First-principles data

## hexagonal Sc5Sn3 in P6_3/mcm, no. 193, after r2SCAN structural relaxation
PBEsol + Boltzmann transport with a constant relaxation time results
remark: the same calculation in r2SCAN missed its lab check on Hall coefficients for a constant mean free path; a component's sign depends on the scattering that is assumed
low-field Hall coefficient R0 for H ∥ a at T = 295 K: -13.0 ×10⁻¹⁰ m³/C
low-field ordinary Hall coefficient RH at 295 K for B ∥ c: 1.05 ×10⁻¹⁰ m³/C
ordinary Hall coefficient R0 in the weak-field limit at 295 K, averaged over directions (negative for electron-like carriers): -8.31 ×10⁻¹⁰ m³/C